Computed values

Sn2Si2S2TeSe5, sheet by PET-OMat-S (machine-learned potential) -> E_mix (reference: SnSiSSe3 and SnSiSTe3 sheets of the same type) 13.91 meV/atom